DFT results

Crystal, Space group, Case, Theory, Remark, Result
TiN, Fm-3m, "cleavage through a sheet of S on N sites in the (100) plane, 2.79 S per nm² or 1 per 4 primitive cells of the plane, neutral cell, cut between atomic planes 2.12 Å apart, with Ti and N outermost on both sides", PBEsol on rescaled r2SCAN geometries, not checked against measurements, "change in relaxed ideal work of fracture per S atom (energy at the new surface minus that in the bulk, negative if embrittling) -3.42 eV; relaxed (W_sep − W_sep,pure)/W_sep,pure -52.0 %; relaxed work of separation W_sep (both surfaces combined) 1.429 J/m^2"
Cu, Fm-3m, "cleavage along a (111) plane doped with S at Cu sites, sulfur sheet concentration 6.03/nm², equivalent to 1 in every 3 primitive planar cells, neutral supercell, split at an interlayer distance of 2.06 Å", PBEsol on rescaled r2SCAN geometries, the same calculation in r2SCAN missed its lab check, "change in relaxed ideal work of fracture per S atom (energy at the new surface minus that in the bulk, negative if embrittling) -1.34 eV; relaxed (W_sep − W_sep,pure)/W_sep,pure -39.5 %"